| Compound | Space group | Theory | Superconducting temperature by anisotropic Eliashberg theory [K] | measured |
|---|---|---|---|---|
| Re₄SiV₃ | #229 | anisotropic Eliashberg theory in PBEsol | 0.0 | - |
| BaGe₃Pt | #107 | anisotropic Eliashberg theory in PBEsol | 0.0 | - |
| TlSe | Fm-3m | anisotropic Eliashberg theory in PBEsol | 6.2 | - |
| Al₂Ca₃Si₄ | #164 | anisotropic Eliashberg theory in PBEsol | 3.3 | - |
| LuTl₃ | #221 | anisotropic Eliashberg theory in PBEsol | 1.3 | - |
| IrZn₂ | #123 | anisotropic Eliashberg theory in PBEsol | 0.0 | IrZn2 (phase not stated): superconducting temperature = 0.78 K |
| LaInSn2 | P4/mmm | anisotropic Eliashberg theory in PBEsol | 0.8 | - |
| AlB2-type TiB2 | P6/mmm | anisotropic Eliashberg theory in PBEsol | 0.0 | - |